gallium nitride GaN, Fe interstitial (Feᵢ), defects with charge +3 and 5 unpaired electrons, no phonon scattering by free carriers, mean over crystal directions by HSE06 (partly with r2SCAN force constants) + T-matrix and Boltzmann transport (remark: the same calculation in r2SCAN missed its lab check on dopants that give free carriers; the defect's scattering is probably a little low; leaves out scattering by the defect's spin or reorientation) => lattice heat conductivity for 1 × 10¹⁷ defects per cubic centimetre at 300 K 238 W/m-K, κL at 300 K with 1 × 10¹⁸ defects/cm³ 231 W/m-K, kL (300 K, defect conc. 1e19 cm⁻³) 186 W/m-K, phonon thermal conductivity at 300 K and a defect density of 1 × 10²⁰ cm⁻³ 96.5 W/m-K, lattice thermal conductivity at 300 K for a defect concentration of 1 × 10²¹ cm⁻³ 38.8 W/m-K
indium phosphide InP, Al interstitial (Alᵢ), net charge +2, 1 unpaired e⁻, 1E20 defects/cc, free-carrier scattering omitted by PBEsol (partly with r2SCAN force constants) + T-matrix and Boltzmann transport (remark: the same calculation in r2SCAN missed its lab check on dopants that give free carriers; the defect's scattering is probably a little low; leaves out scattering by the defect's spin or reorientation) => phonon thermal conductivity at 300 K with mean free paths limited to 20 nm by boundary scattering 3.10 W/m-K, phonon thermal conductivity at 300 K with mean free paths limited to 100 nm by boundary scattering 6.26 W/m-K, phonon thermal conductivity at 300 K with mean free paths limited to 1000 nm by boundary scattering 12.9 W/m-K
C (Fd3̄m), substitutional Sr atom (SrC), charge state +1, 3 unpaired electrons, free-carrier scattering neglected, defect concentration 1 × 10²⁰ cm⁻³ by PBEsol (partly with r2SCAN force constants) + T-matrix and Boltzmann transport (remark: the same calculation in r2SCAN missed its lab check on dopants that give free carriers; leaves out scattering by the defect's spin or reorientation; from a small supercell, whose images affect the defect strongly) => phonon thermal conductivity at 300 K with mean free paths limited to 20 nm by boundary scattering 60.3 W/m-K, phonon thermal conductivity at 300 K with mean free paths limited to 100 nm by boundary scattering 151 W/m-K, phonon thermal conductivity at 300 K with mean free paths limited to 1000 nm by boundary scattering 263 W/m-K
zinc oxide ZnO, Zn-site Sb (SbZn), q = +2, spin 1/2, defects at 1×10²⁶ m⁻³, phonon-electron scattering omitted, mean over crystal directions by HSE06 (partly with r2SCAN force constants) + T-matrix and Boltzmann transport (remark: the same calculation in r2SCAN missed its lab check on dopants that give free carriers; the defect's scattering is probably a little low; leaves out scattering by the defect's spin or reorientation) => lattice thermal conductivity at 300 K with defect scattering from force-constant changes only 20.8 W/m-K
aluminum nitride AlN, Al-site Ir (IrAl), defect conc. 1E20/cm3, q = -1, 3 unpaired e⁻, directional avg., excl. free-carrier scattering by r2SCAN + T-matrix and Boltzmann transport (remark: this method missed its lab check on dopants that give free carriers; leaves out scattering by the defect's spin or reorientation) => κL (300 K, defect mass perturbation only) 120 W/m-K
gallium antimonide GaSb, Ga-site Hf (HfGa), [defect] = 1×10²⁰ cm⁻³, q = +1, ignoring scattering from mobile carriers by PBEsol (partly with r2SCAN force constants) + T-matrix and Boltzmann transport (remark: the same calculation in r2SCAN missed its lab check on dopants that give free carriers; the host's gap nearly or wholly closes in this functional) => κL (300 K, defect mass perturbation only) 18.3 W/m-K
zinc-blende Ge₀.₅Si₀.₅ (F4̄3m), Si-site Na (NaSi), ordered approximant, 1×10²⁶ neutral defects/m³, unpaired electrons per defect: 1 by HSE06 (partly with r2SCAN force constants) + T-matrix and Boltzmann transport (remark: the same calculation in r2SCAN missed its lab check; leaves out scattering by the defect's spin or reorientation; may not be converged in the phonon mesh; the change in the bonds probably reaches beyond the atoms calculated; rough, as its spin state depends on the k-points; the real, disordered material conducts heat much less well; rough, as an atom is too loosely held to be harmonic) => phonon thermal conductivity at 300 K with mean free paths limited to 20 nm by boundary scattering 7.22 W/m-K, phonon thermal conductivity at 300 K with mean free paths limited to 100 nm by boundary scattering 13.3 W/m-K, phonon thermal conductivity at 300 K with mean free paths limited to 1000 nm by boundary scattering 21.0 W/m-K
indium arsenide InAs, In-site Au (AuIn), charge q = 0, 2S = 2, n_def = 1×10²⁰ cm⁻³ by HSE06 (partly with r2SCAN force constants) + T-matrix and Boltzmann transport (remark: the same calculation in r2SCAN missed its lab check; leaves out scattering by the defect's spin or reorientation; from a small supercell, whose images affect the defect strongly) => phonon thermal conductivity at 300 K with mean free paths limited to 20 nm by boundary scattering 2.38 W/m-K, phonon thermal conductivity at 300 K with mean free paths limited to 100 nm by boundary scattering 4.02 W/m-K, phonon thermal conductivity at 300 K with mean free paths limited to 1000 nm by boundary scattering 5.96 W/m-K